r²SCAN run on AgAl₃ in P1̄, no. 2 finished: number of electrons in occupied 4d states per Ag atom = 9.7, DOS-weighted average of E − EF over occupied Ag 4d states = -6.02 eV, number of electrons in occupied 3p states per Al atom = 2.2, DOS-weighted average of E − EF over occupied Al 3p states = -4.47 eV
r2SCAN+U run on Mg3FeO6 in R-3 finished: Vzz(Mg) = -0.90 ×10²¹ V/m², asymmetry parameter η of the Mg EFG tensor = 0.40, Mg quadrupolar coupling constant CQ (absolute value) = 4.35 MHz, Mg NQR frequency ν_NQR (highest line) = 1.27 MHz
r²SCAN run on MoNb₆W in Amm2, no. 38 finished: plasma frequency = 7.03 eV, vF,rms = 5.60 ×10⁵ m/s, bulk resistivity × electron mean free path = 6.16 ×10⁻¹⁶ Ω m², lowest plasma frequency ωp = 6.32 eV, largest principal value of ωp = 8.09 eV, resistivity–mean free path product along the best axis = 4.81 ×10⁻¹⁶ Ω m²
r2SCAN+rVV10 shifted to the HSE06 gap run on Cd₂Sb₂Sr in P3̄m1, no. 164 finished: computed onset energy in excess of the band gap Eg = 0.21 eV, E_onset (direct absorption, α = 10/μm) = 1.92 eV, α_direct at λ = 589 nm = 14 per μm, theoretical maximum power conversion efficiency of a 0.5 μm thick solar cell from direct absorption = 17.8 %
r2SCAN+U run on Mo₂Na₃O₆Tb in C2/m, no. 12 finished: ΔEf = -2.35 eV per atom
r2SCAN+rVV10 run on half-Heusler RhSbTh finished: number of electrons in occupied 5s states per Sb atom = 1.5, centroid of the occupied Sb 5s PDOS (E_VBM = 0) = -9.36 eV, number of electrons in occupied 5p states per Sb atom = 3.4, centroid of the occupied Sb 5p PDOS (E_VBM = 0) = -2.67 eV
r²SCAN run on GaNi₄Y₄ in C2/m, no. 12 finished: smallest nickel–nickel separation d_min = 2.44 Å, nearest-neighbour Ni–Ga distance = 2.45 Å, nearest-neighbour Y–Ni distance = 2.85 Å
r2SCAN+rVV10 run on CsS₇ScV₂ in C2, no. 5 finished: computed Eg (direct) = 1.60 eV